Calculated properties

Within HSE06, SnAlCuSe<sub>4</sub> in No. 82 (+2% biaxial strain in the (001) plane, other dimensions held) is found to have a calculated band gap of 1.82 eV. Experimentally, unstrained SnAlCuSe4 (tetragonal) has a band gap of 1.9 eV.